DFT results

HSE predicts that a neutral Bi vacancy in Ti4CuBi2 (space group C2/c) (28-atom cell) has a density of states within about 0.4 eV of the Fermi level of 0.859 states/eV per atom.
v2-sregTM gives Sn replacing As (next to 4 Ga) in Ga3Al2N3As2 (space group R3m) (doped with 12.5% tin) (remark: doubtful) a density of states within about 0.4 eV of the Fermi level of 0.143 states/eV per atom.